DFT results

| Formula | Symmetry | Case | Theory | ²⁷Al nuclear quadrupole coupling constant (NQCC) [MHz] | Spin density integrated over the atom's Voronoi cell [electrons] |
|---|---|---|---|---|---|
| α-Al2O3 | R-3c | interstitial N, charge 0, spin 1/2, about C1 symmetry, nucleus: Al with 5 O at 1.83 to 2.08 Å and 1 N at 1.92 Å, 1.92 Å from the atom with the most spin | r²SCAN on HSE06 geometries | -9.11 | -0.003 |